trigonal Mo4S3Se5 (P3m1) | PBE+D3(BJ) | average volume per atom: 19 Å^3/atom
orthorhombic RuCuAl4 (Cmmm) | LDA | a-axis lattice constant: 4.401 Å | unit-cell edge length b: 8.318 Å | cell length c: 4.463 Å | density ρ: 5.540 g/cm^3 | mean nearest-neighbour distance: 2.561 Å | shortest Cu–neighbor distance in the first coordination shell: 2.545 Å
monoclinic Al8Te2Se3S3 (Cm), under biaxial strain of -2.25% in the (100) plane | r2SCAN | computed min. direct gap: 1.207 eV
InGaAlP3 (P3m1), -3% biaxial strain in the (0001) plane | GFN1-xTB (tight binding) | average volume per atom: 22 Å^3/atom
cubic HfAl2 (Fd-3m) | PBE | formation enthalpy: -0.4 eV/atom
SnSi7C8 (P3m1), +1.2% biaxial strain in the (0001) plane | r2SCAN | electron effective mass m*: 0.39 m0
tetragonal TaVSe5 (I4mm) | PBEsol | density ρ: 4.107 g/cm^3 | mean nearest-neighbour distance: 2.333 Å | a-axis lattice constant: 6.581 Å | cell length c: 11.70 Å | ⟨dNN⟩ (Se site, 2-fold coordination): 2.387 Å
sulvanite Cu3NbS4 (P-43m) | HSE06 | computed band gap Eg: 2.7 eV